First-principles data

According to SevenNet-0 (machine-learned potential), TiCr₂SiC₄ [#156] (remark: doubtful: it relaxed to a cell whose proportions differ from the given one's by over 8%) has a second-order elastic constant C44 of 21.54 GPa, an isotropic Poisson ratio (VRH) of 0.433, a polycrystalline P-wave velocity of 7.805 km/s, a polycrystalline shear wave velocity of 2.675 km/s and a Debye temperature from elastic wave velocities of 410.2 K.